[DFT (r2SCAN)] Na₂LiTaNb₂O₆ (No. 63): magnetization M = 0.00 μB per atom
[DFT (r2SCAN)] ilmenite FeTiO₃ (No. 148): magnetization M = 0.80 μB per atom
[DFT (r2SCAN)] TiVB₂ (No. 11): magnetization M = 0.00 μB per atom
[DFT (r2SCAN)] La₃BiPd₄O₁₀ (No. 6): magnetization M = 0.00 μB per atom